DFT results

Q: What does r2SCAN+rVV10 give for thiophene adsorbed on bare CoSi2(111), ending in a Si-Co-Si trilayer (not dissociated, surface concentration 0.91E14 cm-2)?
A: The shortest bond length between an S atom of the adsorbate and an Co atom of the surface is 2.23 Å, the shortest bond length between an C atom of the adsorbate and an Si atom of the surface is 1.97 Å, the maximum change in S–C bond length upon adsorption is 0.136 Å, the largest Δr(C–C) upon adsorption is 0.115 Å and the maximum change in C–H bond length upon adsorption is 0.014 Å.